When rhombohedral Ge3Si5 (R3m, no. 160) (+0.8% uniaxial deformation along [0001]) is calculated with HSE12s, the calculated smallest direct gap is 1.556 eV, the energy relative to the unstrained cell is 0.771 meV/atom and the uniaxial stress, positive in tension is 1.469 GPa.

We ran HSE06 on rhombohedral CdHg2Zn2Se5 (R3m, no. 160) and found that its calculated smallest direct gap is 0.796 eV.